the reaction MoOCl4* → MoOCl3* + Cl* on Mo(110) precovered with 23.2 B per nm², 1.12 nm² cell by harmonic transition-state theory on rev-vdW-DF2 (remark: this method missed its lab check on clean surfaces' barriers) => log10 of the backward rate constant in s⁻¹ (300 °C, per site at unit coverages) -5.6, log10 of the reaction probability per collision from the gas (300 °C) 0.0
SiClI₃* → SiClI₂* + I* on the Si/Ti-terminated C54-TiSi₂(131) surface (lattice parameters a < b < c) by harmonic transition-state theory on r2SCAN+rVV10//rev-vdW-DF2 (remark: the same calculation in rev-vdW-DF2 missed its lab check on barriers; it probably has a faster way to split; no saddle, as the path falls straight to the products; a reactant or product has no intact minimum) => log10 of the backward rate constant in s⁻¹ (300 °C, per site at unit coverages) 0.8
reaction Cu(hfac)(vtms)* → Cu(vtms)* + hfac* on Cu(111), hfac: hexafluoroacetylacetonate, vtms: vinyltrimethylsilane, SiC5H12 by harmonic transition-state theory on r2SCAN+rVV10//rev-vdW-DF2 (remark: the same calculation in rev-vdW-DF2 missed its lab check on barriers; a lower minimum than the products' lies just after the saddle) => log10 of the backward rate constant in s⁻¹ (300 °C, per site at unit coverages) 12.8
surface reaction hfac(ads) + CH₃CH₂OH(ads) → Hhfac(ads) + CH₃CH₂O(ads) on Rh(111), Hhfac: hexafluoroacetylacetone (enol), hfac: hexafluoroacetylacetonate by harmonic transition-state theory on optB88-vdW//rev-vdW-DF2 (remark: the same calculation in rev-vdW-DF2 missed its lab check on barriers) => log10 of the backward rate constant in s⁻¹ (300 °C, per site at unit coverages) 10.7